Computed values

L21 InAu2Yb, -1.5% biaxial strain in the (111) plane by DFT (PBEsol) => near-Fermi-level density of states (DOS, window half-width ≈ 0.2 eV) 0.374 states/eV per atom, mean magnitude of the group velocity on the Fermi surface 9.872 10⁵ m/s, elastic strain energy 4.428 meV per atom, average in-plane stress (tensile positive) -2.372 GPa